Simulation summary

Crystal; Symmetry; System; Functional; Result
HfTa2VO8; C222; at 3 GPa; DFT (r2SCAN); "largest O–ligand distance in the first coordination shell 2.174 Å; volume change -1.822 %"
UBa2Na2O2S4; P-1; ε_[001] = +1.2%, uniaxial; hybrid DFT (HSE06); largest O–ligand distance in the first coordination shell 1.850 Å
C15Bi2O15W3; P-1; under 1.5 GPa; r²SCAN+rVV10; largest O–ligand distance in the first coordination shell 1.152 Å
scrutinyite (PbO2); -; ε_[001] = -1.6%, uniaxial; DFT (r2SCAN); "largest O–ligand distance in the first coordination shell 2.251 Å; mean transverse strain ε_trans 0.507 %"
C7H5Br2NO2; P-1; under 1 GPa; r²SCAN+D3(BJ); "largest O–ligand distance in the first coordination shell 1.002 Å; volume change -6.476 %"
CO2; Pbcn; under 1.5 GPa; HSE06+D3; "largest O–ligand distance in the first coordination shell 1.161 Å; volume change -13.25 %"
C2H5O3Re; P21/c; at 6 GPa; HSE06+D3; "largest O–ligand distance in the first coordination shell 1.702 Å; volume change -22.72 %"
K2TaNbO6; Cm; -1% uniaxial strain along [001]; DFT (r2SCAN); largest O–ligand distance in the first coordination shell 2.153 Å
SiO2; Ama2; -; hybrid DFT (HSE06); largest O–ligand distance in the first coordination shell 1.610 Å
C10HgMn2O10; P-1; (010) biaxial strain, ε = +3%; r²SCAN+rVV10; "largest O–ligand distance in the first coordination shell 1.148 Å; strain perpendicular to the (010) plane -1.911 %"
Cd4OS3; Pmn21; -1.5% uniaxial strain along [100]; hybrid DFT (HSE06); "largest O–ligand distance in the first coordination shell 2.226 Å; mean transverse strain ε_trans 0.540 %"
C6H4Br2O2Se; Pc; under 1 GPa; r²SCAN+D3(BJ); "largest O–ligand distance in the first coordination shell 1.446 Å; volume change -6.756 %"
C14H14N4O6; P-1; -; HSE06+D3; largest O–ligand distance in the first coordination shell 1.267 Å
C4H6N4O3S2; P-1; at 4 GPa; r²SCAN+D3(BJ); "largest O–ligand distance in the first coordination shell 1.434 Å; volume change -14.20 %"
AuAgBa4O6; Cmcm; under 15 GPa; DFT (r2SCAN); "largest O–ligand distance in the first coordination shell 2.087 Å; volume change -13.35 %"
LaTeO; Cmce; (001) biaxial strain, ε = +0.5%; DFT (r2SCAN); "largest O–ligand distance in the first coordination shell 2.525 Å; strain perpendicular to the (001) plane -0.379 %"